Calculated properties

[the study of a defect in HSE06 (with r2SCAN's lattice and size correction)] TlBa6Lu2Ta3O18 [P-3], Vac_{O}: depth of the deepest anion vacancy level from the nearest band edge (HSE06) = 2.30 eV, HSE06 donor charge transition level below the conduction band minimum = 2.69 eV